Calculations on wurtzite InP with DFT-PBEsol yield an incompressibility of 68 GPa. When InP (F-43m) is measured, the bulk modulus is 72.7 GPa.
With PBE+U, we obtain for the rubidium beryllium iron fluoride RbBe3FeF9 [No. 1] a unit-cell parameter a of 6.814 Å, a length of lattice vector b of 6.826 Å and a unit cell dimension c of 9.914 Å.